First-principles data

| crystal | symmetry | system | functional | calculated smallest direct gap [eV] |
|---|---|---|---|---|
| C52H46O4 | P-1 | external pressure of 3 GPa | HSE06+D3(BJ) | 2.644 |
| C4H8I4Sn | P-421c | - | DD-RSH-CAM | 5.553 |
| Fr2AsOF5 | I4mm | - | B3LYP | 5.425 |
| Sr12Si3GeO4 | Pm | uniaxial strain ε = -1.5% along [001] | CAM-B3LYP | 3.079 |